DFT results

AlCl4 (#12)
functional: r2SCAN+rVV10
occupation n_3p per Al atom: 1.5
occupation n_3p per Cl atom: 5.3
Cl 3p-band center vs. VBM (occupied states): -2.28 eV

ScZrIn2 (#65)
functional: DFT (r2SCAN)
occupation n_5p per In atom: 2.4
centre of gravity of the occupied In 5p states with respect to the Fermi energy: -2.69 eV